DFT results

Calculations on TiRhAl2 [#123] with r2SCAN meta-GGA yield an elastic stiffness constant C13 of 117.6 GPa, an elastic stiffness constant C33 of 224.7 GPa, an elastic stiffness constant C44 of 115.3 GPa, a Poisson's ratio from the Hill-averaged bulk and shear moduli of 0.299, a longitudinal sound speed in the polycrystalline material of 6.661 km s⁻¹ and an isotropic aggregate VS of 3.568 km s⁻¹.
With DFT (PBEsol), we obtain for TiHfCN [#156] an elastic stiffness constant C13 of 117.8 GPa, an elastic stiffness constant C33 of 552.5 GPa, an elastic stiffness constant C44 of 114.0 GPa, an orientationally averaged unscreened plasma frequency of 4.362 eV, an intraband plasma energy for polarisation parallel to the basal plane of 3.639 eV and an intraband plasma frequency ωp (E ∥ c) of 5.530 eV.
With DFT (PBEsol), we obtain for ZrTaCN [#156] an elastic stiffness constant C13 of 151.9 GPa, an elastic stiffness constant C33 of 582.8 GPa, an elastic stiffness constant C44 of 131.5 GPa, an orientationally averaged unscreened plasma frequency of 4.120 eV, an intraband plasma energy for polarisation parallel to the basal plane of 3.433 eV and an intraband plasma frequency ωp (E ∥ c) of 5.230 eV.
With DFT (PBEsol), we obtain for PtGeO2 [#166] an elastic stiffness constant C13 of 143.3 GPa, an elastic stiffness constant C33 of 440.5 GPa, an elastic stiffness constant C44 of 34.48 GPa, a Poisson's ratio from the Hill-averaged bulk and shear moduli of 0.374, a longitudinal sound speed in the polycrystalline material of 4.692 km s⁻¹ and an isotropic aggregate VS of 2.105 km s⁻¹.
With DFT (PBEsol), we obtain for GeSiC2 [#115] (ε_[001] = +1%, uniaxial) an elastic stiffness constant C13 of 119.9 GPa, an elastic stiffness constant C33 of 355.8 GPa, an elastic stiffness constant C44 of 210.2 GPa, a strain energy per atom of 0.941 meV per atom, a σ (uniaxial, tension positive) of 2.911 GPa and a Poisson's ratio from the Hill-averaged bulk and shear moduli of 0.174.
Calculations on GaAlAs2 [R-3m] with DFT (PBEsol) yield an elastic stiffness constant C13 of 74.13 GPa, an elastic stiffness constant C33 of 102.0 GPa, an elastic stiffness constant C44 of 38.66 GPa, a Poisson's ratio from the Hill-averaged bulk and shear moduli of 0.387, a longitudinal sound speed in the polycrystalline material of 4.481 km s⁻¹ and an isotropic aggregate VS of 1.925 km s⁻¹.
With DFT (PBEsol), we obtain for RuNiSi2 [P4/mmm] an elastic stiffness constant C13 of 181.3 GPa, an elastic stiffness constant C33 of 357.1 GPa, an elastic stiffness constant C44 of 86.68 GPa, a Poisson's ratio from the Hill-averaged bulk and shear moduli of 0.347, a longitudinal sound speed in the polycrystalline material of 6.699 km s⁻¹ and an isotropic aggregate VS of 3.239 km s⁻¹.
Calculations on InAl2P2As [#119] with DFT (PBEsol) yield an elastic stiffness constant C13 of 57.79 GPa, an elastic stiffness constant C33 of 107.8 GPa, an elastic stiffness constant C44 of 50.69 GPa, a Poisson's ratio from the Hill-averaged bulk and shear moduli of 0.280, a calculated Vickers hardness (empirical relation) of 5.858 GPa and a longitudinal sound speed in the polycrystalline material of 5.850 km s⁻¹.